SrCa₂Pd₂(100) surface (space group P4/mbm), 11.8 Å thick film | DFT-PBEsol (remark: doubtful) | density of states N(E) averaged over approximately E_F ± 0.2 eV 0.376 states/eV per atom